Calculated properties

We ran r2SCAN on ScHfRhGa (P4mm) and found that its modulus of rigidity (G) is 43.0 GPa, its Young modulus is 115 GPa, its Poisson's ratio (μ) is 0.34, its theoretical density is 9.26 g/cm³, its B is 118 GPa and its universal anisotropy factor A$_U$ is 0.75.
When NaNb$_3$O$_8$ (Ibam) is calculated with r2SCAN, the modulus of rigidity (G) is 52.9 GPa, the Young modulus is 145 GPa, the Poisson's ratio (μ) is 0.37, the theoretical density is 5.33 g/cm³, the B is 186 GPa and the universal anisotropy factor A$_U$ is 4.7.